Computed values

With HSE, we obtain for a Ba_Hf-Lu_Hf pair in monoclinic hafnia a μ_spin(q = -3) of 0 Bohr magnetons.

Calculations on a C_O-Hf_Ga pair in β-gallium(III) oxide (C2/m) with HSE (remark: C_O–Hf_Ga(+5) may not be converged; the host may rearrange around C_O–Hf_Ga(+5)) yield a μ_spin(q = +5) of 0 Bohr magnetons.

With HSE, we obtain for a Ge_Al-V_Al pair in corundum (aluminum oxide) (remark: Ge_Al–v_Al can rearrange into a lower defect) a μ_spin(q = -1) of 1 Bohr magnetons and a μ_spin(q = -2) of 0 Bohr magnetons.